First-principles data

rosiaite-type NiSb2O6 by r2SCAN+U → total magnetic moment per atom 0.00 Bohr magnetons per atom